Simulation summary

Task: estimate the PET-MAD-S 1.6 (machine-learned potential) result for the (110) surface of Mg2Ga2Al3 (C2/m) (11.2 Å film).
Answer: surface energy per unit area 0.93 J m-2

Q: What does HSE06 give for Sc$_{4}$RhInGa$_{2}$(10-10) (R-3m, #166) (4.1 Å film) (remark: doubtful: it includes the strain energy of another functional's geometry)?
A: The surface energy per unit area is 1.37 J m-2.

Q: What does PET-OMat-S (machine-learned potential) give for Sc$_{2}$ZnAl$_{2}$(100) (P4/mbm, #127) (9.8 Å film)?
A: The surface energy per unit area is 1.36 J m-2.

Q: What does r2SCAN give for V$_{4}$InAlC$_{2}$(11-20) (P-6m2, #187) (5.9 Å film)?
A: The surface energy per unit area is 2.59 J m-2.

Task: estimate the PBEsol result for MgGeN$_{2}$(110) (I-42d, #122) (5.0 Å film).
Answer: surface energy per unit area 1.88 J m-2

Task: estimate the HSE06 result for the (11-20) surface of KBiSTe (R3m) (4.3 Å film).
Answer: surface energy per unit area 0.16 J m-2

Task: estimate the PBEsol result for Ni$_{2}$AuGa(100) (Pmma, #51) (8.9 Å film).
Answer: surface energy per unit area 1.80 J m-2

Q: What does PET-OMat-S (machine-learned potential) give for Nb$_{5}$Te$_{4}$(101) (I4/m, #87) (13.7 Å film)?
A: The surface energy per unit area is 0.96 J m-2.

Q: What does PET-MAD-S 1.6 (machine-learned potential) give for the (100) surface of La2Ir2Pt2P3 (I-4m2) (8.2 Å film)?
A: The surface energy per unit area is 1.40 J m-2.

Q: What does HSE06 give for TaPt$_{2}$(001) (Cmcm, #63) (4.7 Å film) (remark: doubtful: it includes the strain energy of another functional's geometry)?
A: The surface energy per unit area is 1.97 J m-2.

Q: What does PET-OMat-S (machine-learned potential) give for Mg$_{5}$Hf$_{3}$(110) (P4/mmm, #123) (6.6 Å film)?
A: The surface energy per unit area is 1.12 J m-2.

Task: estimate the AM05 result for the (10-10) surface of MgCd2Zn3S6 (P31m) (11.7 Å film) (remark: doubtful: it includes the strain energy of another functional's geometry).
Answer: surface energy per unit area 0.36 J m-2

Q: What does PBEsol give for the (11-20) surface of Ca4N2ClI (R-3m) (7.4 Å film)?
A: The surface energy per unit area is 0.77 J m-2.

Task: estimate the r2SCAN+D3(BJ)-ATM result for the (100) surface of CaAu2In2 (I4/mmm) (4.3 Å film).
Answer: surface energy per unit area 0.87 J m-2

Task: estimate the r2SCAN result for the (11-20) facet of AuKCl2 (No. 194) (d_slab = 9.9 Å).
Answer: surface energy per unit area 0.11 J m-2

Task: estimate the HSE06 result for Bi$_{3}$Te$_{2}$Se$_{2}$(110) (C2/m, #12) (8.3 Å film) (remark: doubtful: it includes the strain energy of another functional's geometry).
Answer: surface energy per unit area 0.21 J m-2

Q: What does r2SCAN give for Mg$_{3}$Ga(11-20) (P-6m2, #187) (4.8 Å film)?
A: The surface energy per unit area is 0.74 J m-2.

Q: What does HISS give for the (100) surface of Au3Ag (I4/mmm) (8.1 Å film) (remark: doubtful: it includes the strain energy of another functional's geometry)?
A: The surface energy per unit area is 1.00 J m-2.

Q: What does r2SCAN give for half-Heusler LiGaSi(110) (4.1 Å film)?
A: The surface energy per unit area is 0.86 J m-2.

Q: What does HSEsol+SOC give for InGa$_{3}$PAs$_{3}$(11-20) (R3m, #160) (10.1 Å film) (remark: doubtful: it includes the strain energy of another functional's geometry)?
A: The surface energy per unit area is 0.68 J m-2.

Q: What does r2SCAN give for the (010) surface of ScGaN2 (C2/m) (7.7 Å film) (remark: doubtful: the cell's symmetry or starting geometry may have kept it from a lower structure)?
A: The surface energy per unit area is 2.56 J m-2.

Task: estimate the SevenNet-0 (machine-learned potential) result for the (11-20) surface of AuSb (R-3m) (8.2 Å film).
Answer: surface energy per unit area 0.21 J m-2

Task: estimate the HSE06 result for Sn$_{2}$SSe$_{2}$Te(110) (Imm2, #44) (5.4 Å film) (remark: doubtful: it includes the strain energy of another functional's geometry).
Answer: surface energy per unit area 0.20 J m-2

Task: estimate the PBEsol result for the (10-10) surface of YScPd (P-62m) (18.3 Å film).
Answer: surface energy per unit area 1.31 J m-2